crystal; symmetry; method; result
Mg4Pd15Sn; No. 123; DFT-r2SCAN; "interband ε2 (3 eV) 10; interband ε2 (5 eV) 4.9"
Pd2AgGa2; No. 127; DFT-r2SCAN; "interband ε2 (0.5 eV) 26; interband ε2 (0.75 eV) 18; interband ε2 (1 eV) 21; interband ε2 (1.25 eV) 18; interband ε2 (1.5 eV) 15; interband ε2 (2 eV) 16"
La8MgGa2; No. 71; DFT-r2SCAN; "interband ε2 (3 eV) 9.4; interband ε2 (5 eV) 4.4"
VNiRuGa; F-43m; DFT-r2SCAN; "interband ε2 (3 eV) 27; interband ε2 (5 eV) 9.6"
MnNi4; Immm; DFT-r2SCAN; "interband ε2 (3 eV) 13; interband ε2 (5 eV) 6.4"
La4P2TeSe; No. 10; r2SCAN+rVV10; "interband ε2 (3 eV) 4.8; interband ε2 (5 eV) 8.5"
MgZn3; No. 194; DFT-r2SCAN; "interband ε2 (3 eV) 17; interband ε2 (5 eV) 2.2"
Pt2ZrGa; P63/mmc; DFT-r2SCAN; "interband ε2 (3 eV) 22; interband ε2 (5 eV) 10"